We ran r²SCAN on Lu substituting for Ca in BaCaZnP2 (Cmc21) (1 in 12) and found that its lattice constant a is 4.219 Å, its lattice constant b is 16.87 Å, its lattice constant c is 6.942 Å, its mean distance from the doped site to its 13 nearest neighbours is 3.166 Å and its change in volume per atom is -0.653 %.
We ran r²SCAN on Nb3Mo3PtAl (R3, rhombohedral) and found that its lattice constant a is 7.185 Å and its lattice constant c is 8.743 Å.
When Cu2NiAsS4 (I-42m, tetragonal) is calculated with r²SCAN, the lattice constant a is 5.240 Å, the lattice constant c is 10.37 Å, the density is 4.538 g/cm³, the mean distance to the nearest neighbour is 2.222 Å and the shortest distance between two atoms is 2.183 Å.
We ran r²SCAN on the point defect Sn_Ga (next to 8 Ga and 4 Hf) in Mg2HfGa5 (C2/m, monoclinic) (1 of 20 replaced) and found that its lattice constant a is 5.715 Å, its lattice constant b is 5.708 Å, its lattice constant c is 9.100 Å, its mean distance from the doped site to its 12 nearest neighbours is 2.992 Å and its change in volume per atom is 1.878 %.
When Sr2Cu (Pnma) is calculated with r²SCAN, the lattice constant a is 6.924 Å, the lattice constant b is 4.317 Å and the lattice constant c is 15.62 Å.
When Nb2GeO6 (Cc, monoclinic) is calculated with HSE, the lattice constant a is 16.84 Å, the lattice constant b is 4.864 Å, the lattice constant c is 5.576 Å and the β of the conventional cell is 89.64 °.
We ran r²SCAN on TiV2C2 (R-3m, rhombohedral) and found that its lattice constant a is 2.957 Å, its lattice constant c is 20.93 Å, its density is 5.461 g/cm³, its mean distance to the nearest neighbour is 2.036 Å and its shortest distance between two atoms is 2.005 Å.
When ZrSnPt2S8 (P-3m1, trigonal) is calculated with r2SCAN+D3(BJ), the lattice constant a is 3.598 Å and the lattice constant c is 22.15 Å.
When MgAg5Ga6 (C2/m, monoclinic) is calculated with r²SCAN, the lattice constant a is 9.111 Å, the lattice constant b is 8.900 Å, the lattice constant c is 5.197 Å, the density is 7.880 g/cm³, the mean distance to the nearest neighbour is 2.788 Å and the β of the conventional cell is 100.8 °.
When S substituting for Br (next to 1 Ca and 2 Pb) in a sheet of Ca2PbBr6 (1 in 18) is calculated with HSE, the lattice constant a is 4.313 Å, the lattice constant b is 22.55 Å, the height between the outermost atoms is 3.275 Å, the mean distance from the doped site to its 3 nearest neighbours is 2.766 Å and the change in area per atom is -1.168 %.
We ran r²SCAN on Sc2Pt3CuSi4 (P-4m2, tetragonal) and found that its lattice constant a is 3.889 Å and its lattice constant c is 10.49 Å.
When CrMnCoSi (F-43m) is calculated with r²SCAN (remark: doubtful: the cell may not be fully relaxed), the lattice constant a is 5.721 Å.